Simulation summary

Crystal	Symmetry	System	Method	Static permittivity
ScInN2	P3m1	-3% biaxial strain in the (0001) plane	r2SCAN	11.5